Computed values

DFT-PBEsol run on otherwise H-saturated Si(110) surface, band of the bend of SiH bonded to Ge and two Si (2 modes per cell) beside the reacting site before the step AsH3(g) → AsH2* + H* (at two bonded surface atoms (bare Ge and bare Ge)), simulation cell of 1.3 nm² (remark: not checked against measurements; rough, from few k-points) finished: absolute IR intensity A per cell (E ∥ surface, both directions summed) = 450 km/mol
r²SCAN+rVV10 run on (101)-oriented alpha-cristobalite SiO2 with 4.9 Q3 Si-OH surface sites per nm², band of the bend of OH bonded to Si (the higher in wavenumber of 2 such; one mode per cell) at the reacting site before the step O-Hf(C5H5)2Cl* + H2O → O-Hf(C5H5)2(OH)* + HCl (earlier: HfCp2Cl2 binds at O-H and loses Cl as HCl), simulation cell of 1.6 nm² (remark: not checked against measurements) finished: infrared intensity per cell for polarization perpendicular to the surface = 2.2 km/mol
r²SCAN+rVV10 run on β-Si3N4(0001) with 6.0 NH2 and 6.0 NH per nm², band of the antisymmetric C-H stretch of CH3 bonded to N (the lower in wavenumber of 2 such; 2 modes per cell) at the reacting site after the step N-Hf(NH2)(NMe2)2* + NH3 → N-Hf(NH2)2(NMe2)* + HNMe2 (earlier: Hf(NMe2)4 binds at N-H and loses NMe2 as HNMe2, then NH3 replaces the grafted group's NMe2 with NH2, releasing HNMe2), 1.5 nm² cell (remark: not checked against measurements; the product may have lower forms) finished: infrared intensity per cell for polarization perpendicular to the surface = 100 km/mol
rev-vdW-DF2 run on hydroxylated α-Al2O3(0001) surface with 15.3 bridging OH groups per nm², band of the Al-O stretch of OH bonded to two Al and Ru (2 modes per cell) at the reacting site after the step Ru(dmbd)(CO)3 → Ru(dmbd)(CO)2* + CO (dmbd = 2,3-dimethylbutadiene), simulation cell of 1.4 nm² (remark: not checked against measurements; the product may have lower forms) finished: infrared intensity per cell for polarization perpendicular to the surface = 43 km/mol
r²SCAN+rVV10 run on amorphous InGaZnO4 slab bearing 6.9 OH per square nanometer of surface, band of the bend of OH bonded to Ga and In (mixed with the torsion of OH bonded to Si; bend of OH bonded to two Zn; the 3rd highest in wavenumber of 5 such; 2 modes per cell) at the reacting site after the step O-SiH2(NEt2)* + H2O → O-SiH2(OH)* + HNEt2 (earlier: SiH2(NEt2)2 binds at O-H and loses NEt2 as HNEt2), simulation cell of 1.2 nm² (remark: not checked against measurements; one small patch, and a learned potential made the glass; the product may have lower forms) finished: infrared intensity per cell for polarization perpendicular to the surface = 34 km/mol
rev-vdW-DF2 run on pristine Mo(110) slab, band of the C-H stretch of CH bonded to two C and two Mo (mixed with the antisymmetric C-H stretch of CH3 bonded to C; one mode per cell) at the reacting site after the step Pt(MeCp)Me3 → Pt(MeCp)Me2* + Me*, simulation cell of 1.1 nm² (remark: not checked against measurements; other bonds also changed, which the equation doesn't show; the product may have lower forms) finished: infrared intensity per cell for polarization perpendicular to the surface = 0.0 km/mol
DFT-PBEsol run on pristine Ir(111) slab, band of the umbrella of CH3 bonded to C (2 modes per cell) at the reacting site after the step ZnEt* → Zn* + Et* (earlier: ZnEt2 dissociates at its bond to Et), simulation cell of 1.0 nm² (remark: not checked against measurements; the product may have lower forms) finished: infrared intensity per cell for polarization perpendicular to the surface = 0.5 km/mol
r²SCAN+rVV10 run on hydroxylated monoclinic HfO2(-111), with 2.3 terminal OH and 2.3 bridging OH per nm², band of the bend of OH bonded to Al and Hf (mixed with the Al-C stretch of CH3 bonded to Al and Hf; the lower in wavenumber of 2 such; one mode per cell) at the reacting site after the step O-H* + AlMe3 → O-AlMe2* + CH4, 1.3 nm² cell (remark: not checked against measurements; the product may have lower forms) finished: infrared intensity per cell for polarization perpendicular to the surface = 2.6 km/mol